r²SCAN+rVV10 predicts that AuRb8I4Br3 (No. 166) has a volume of 44.2 Å³ per atom. r2SCAN meta-GGA gives K4CuNp3O12 (I4/mmm) a volume of 14.8 Å³ per atom.